Simulation summary

| Crystal | Symmetry | Case | measured | Theory | Remark | Formation energy [eV/atom] |
|---|---|---|---|---|---|---|
| HgAsP | R3m | - | - | WC | doubtful: it includes the strain energy of another functional's geometry | 0.15 |
| Mg-Ru-Cu-Ag compound Mg<sub>4</sub>Ru<sub>2</sub>CuAg | P4/mmm | superlattice period 1 + 1 | - | rev-vdW-DF2 | doubtful: it includes the strain energy of another functional's geometry | -0.03 |
| 1T-MnSe<sub>2</sub> | P-3m1 | - | MnSe2 (Pa-3): formation enthalpy -40 kcal/mol | r²SCAN+rVV10 | - | -0.69 |
| TiMoMgC | P63mc | - | - | r2SCAN meta-GGA | - | -0.34 |
| Ca-Mg-La-Ga compound CaMgLa<sub>2</sub>Ga<sub>8</sub> | P-4m2 | superlattice period 1 + 1 | - | rev-vdW-DF2 | doubtful: it includes the strain energy of another functional's geometry | -0.42 |
| Zr<sub>2</sub>NbVC<sub>2</sub>N<sub>2</sub> | P2/m | superlattice period 2 + 2 | - | SevenNet-0 (machine-learned potential) | - | -0.95 |
| Pd-Ag-Zn-Hg compound Pd<sub>4</sub>Ag<sub>2</sub>ZnHg | Pmma | superlattice period 2 + 2 | - | r2SCAN meta-GGA | - | -0.26 |
| Cu<sub>4</sub>TiGeSe<sub>3</sub>S<sub>3</sub> | Cm | superlattice period 1 + 1 | - | GGA-PBEsol | - | -0.48 |
| W2B | I4/mcm | - | formation enthalpy -66.9 kJ/mol (tetragonal, 298 K) | WC | doubtful: it includes the strain energy of another functional's geometry | -0.29 |
| Sr-Ca-Co-Ga compound SrCaCo<sub>4</sub>Ga<sub>4</sub> | P2/c | superlattice period 2 + 2 | - | MACE-MPA-0 (machine-learned potential) | - | -0.23 |
| niobium aluminum antimonide (Nb<sub>6</sub>AlSb) | F4<sub>1</sub>32 | superlattice period 2 + 2 | - | GGA-PBEsol | - | -0.26 |
| HfCr2 | Fd-3m | - | - | r²SCAN+rVV10 | - | 0.08 |
| Fe-Co-Ni compound FeCoNi<sub>2</sub> | P4/mmm | - | - | HSE06 hybrid DFT | - | -0.24 |
| Cu-In-Sn compound Cu<sub>6</sub>InSn | P-3m1 | superlattice period 2 + 2 | - | SCAN+rVV10 | doubtful: it includes the strain energy of another functional's geometry | -0.01 |
| LaFeAl3 | Pm-3m | - | - | HSE06 hybrid DFT | doubtful: it includes the strain energy of another functional's geometry | -0.24 |
| CaGeN | P4/nmm | - | - | GGA-PBEsol | - | -0.76 |
| Hf-Sn compound Hf<sub>2</sub>Sn | I4/mcm | - | - | PET-MAD-S 1.6 (machine-learned potential) | - | -0.32 |
| NbSeS | C2/m | - | - | r²SCAN+rVV10 | doubtful: it includes the strain energy of another functional's geometry | -1.11 |
| Ti<sub>2</sub>Pt<sub>2</sub>CuPdAu<sub>2</sub> | P-4m2 | superlattice period 2 + 2 | - | r2SCAN meta-GGA | - | -0.58 |
| barium strontium gold phosphide (BaSrAu<sub>2</sub>P<sub>2</sub>) | I-4m2 | superlattice period 1 + 1 | - | GGA-PBEsol | - | -0.86 |
| Mg4Ta2Pd3Pt3 | P4/mmm | 1 + 1 superlattice | - | DFT-LDA | doubtful: it includes the strain energy of another functional's geometry | -0.69 |
| yttrium silicide (YSi<sub>3</sub>) | Cmcm | - | - | AM05 | doubtful: it includes the strain energy of another functional's geometry | -0.43 |
| LiLa<sub>2</sub>AuO<sub>2</sub>TeS | Pmm2 | superlattice period 1 + 1 | - | GGA-PBEsol | - | -2.19 |
| SrCaNi2Sn2Ge4 | Aem2 | 2 + 2 superlattice | - | r2SCAN meta-GGA | - | -0.40 |